a hydrogen-like model (on r2SCAN's band mass) predicts that Bi replacing Ca (Bi_Ca) in CaGa2O4 (Pna21) (remark: a hydrogen-like estimate) has a donor ionisation energy E_C − E_D calculated with HSE06 of 0.04 eV. DFT-r2SCAN predicts that PdO2 (Pnnm) has a net magnetization of 0.00 μB/atom. DFT-r2SCAN predicts that the (10-2) facet of ScTa3N6 (P21/m) has a surface formation energy of 0.98 J/m2. r2SCAN, against HSE06's band edges gives C replacing O (C_O) in anticotunnite Li2O a defect emission peak energy of 2.58 eV and a classical carrier capture barrier ΔE_b of 1.44 eV. DFT-r2SCAN gives InGeSe3 (R-3) a ΔH_f of -0.52 eV per atom. a learned potential, on slabs that it relaxed and DFT didn't gives NbTe4 (P4/mcc) (face: (0 0 1)) an area-weighted surface energy of the Wulff shape (MLIP-relaxed slabs, no DFT relaxation) of 0.35 J/m2, a percentage area of the dominant form in the equilibrium habit, from slabs optimised with a machine-learned interatomic potential and not DFT of 40 %, an equilibrium morphology flatness from MLFF-optimised slabs without DFT re-optimisation of 1, a Wulff shape elongation (MLIP-relaxed slabs, no DFT relaxation) of 1.92, a sphericity of the equilibrium crystal shape from slabs relaxed with a machine-learning potential rather than DFT of 0.89 and a {001} contribution to the surface area of the equilibrium crystal shape (ECS), from slabs optimized with an ML potential rather than DFT of 0.00 %. DFT-r2SCAN predicts that Y3GaO6 (Ia-3) has a bulk elastic modulus of 153 GPa. the study of adsorption in the RPA (on RPBE's orbitals and structures) predicts that the (001) facet of Rh2Pt (Pnma) has a RPA energy of atop CO relative to its most stable non-atop site of -0.26 eV.